| formula | case | theory | remark | result |
|---|---|---|---|---|
| P-4m2 AlInP2(100) [zincblende (110)]/P6_3/mmc AgAlO2(10-10) junction | - | r2SCAN+rVV10 | - | work of separation W_sep 1.13 J/m²; shortest interatomic distance across the interface 1.81 angstrom; dipole potential step across the interface 0.81 eV |
| Fm-3m CeO2(110) on P-4m2 HgCdTe2(100) [zincblende (110)] | - | r2SCAN+rVV10 with HSE06 band edges | - | valence-band edge of the film above that of the substrate -2.70 eV; conduction-band edge of the film above that of the substrate 0.35 eV |
| Pm-3m PdCu3(100)/P-1 HfZrO4(001) [baddeleyite (001)] interface | - | r2SCAN+rVV10 with HSE06 band edges | this method failed a lab check: a barrier's change between two metals on one substrate | Schottky barrier Φ_n 1.52 eV; Schottky barrier Φ_p 3.85 eV |
| R-3m Bi2GeTe4(0001)/P2_1/c As2S3(010) junction | - | r2SCAN+rVV10 | - | work of separation W_sep 0.26 J/m²; shortest interatomic distance across the interface 3.38 angstrom; dipole potential step across the interface -0.10 eV |
| In_(Ge,Si) at the PtSi(110)/Si0.5Ge0.5(111) interface | 1.25·10¹⁴ at./cm² | HSE06 hybrid DFT | an idealized interface; the same calculation in r2SCAN failed its lab check | E_seg (relative to bulk Si0.5Ge0.5) -1.25 eV; E_seg (relative to bulk PtSi) -0.24 eV; energy of partitioning from Si0.5Ge0.5 into PtSi -1.01 eV |
| Fm-3m ZrC(100)/Pm-3m PdCu3(100) junction | - | r2SCAN+rVV10 | - | work of separation W_sep 2.48 J/m²; shortest interatomic distance across the interface 2.01 angstrom; work function difference (film minus the substrate) -1.07 eV |
| a-HfO2 covered by IrSc | - | r2SCAN meta-GGA | a learned potential made the glass; this method failed a lab check: effective work function on HfO₂ | gate electrode EWF 3.647 eV |
| I-42d AgAlS2(110)/I-42d MgSiAs2(110) junction | - | r2SCAN+rVV10 | - | ideal work of separation 1.51 J/m²; shortest interatomic distance across the interface 2.21 angstrom; potential energy step across the interfacial dipole layer 0.21 eV |
| a-HfO2 covered by crystalline Nb3ZrN4, interfacial oxygen 4.5 nm⁻² | - | r2SCAN with HSE06 band edges | a learned potential made the glass; doubtful | Schottky barrier Φ_p 3.085 eV |
| BeAl2O4(101)/Sb(0001) interface | - | r2SCAN+rVV10 with HSE06 band edges | - | Schottky barrier Φ_n 5.24 eV |
| Pnma CaSnO3(100)/Pnnm CaBr2(010) junction | - | r2SCAN+rVV10 | - | work of separation W_sep 1.04 J/m²; shortest interatomic distance across the interface 2.25 angstrom; dipole potential step across the interface -0.82 eV |
| Ir(111) on HfO2(−111) (baddeleyite structure) | - | r2SCAN+rVV10 | - | interface spacing 1.91 angstrom |
| P6_3/mmc V2AlC(0001)/P3_121 GeO2(10-11) junction | - | r2SCAN+rVV10 | - | shortest interatomic distance across the interface 1.92 angstrom; dipole potential step across the interface 0.66 eV |
| tetragonal zirconia-type HfO2(001)/CuAu(101) interface | - | r2SCAN+rVV10 | - | interface spacing 2.12 angstrom |
| Zr2Rh on top of GaN(10-10) | - | r2SCAN meta-GGA | - | interfacial energy -0.42 J/m² |
| PtSi on Si(001), with segregated Hf | - | r2SCAN with HSE06 band edges | this method failed its lab check | Schottky barrier Φ_n 0.48 eV; Schottky barrier Φ_p 0.64 eV |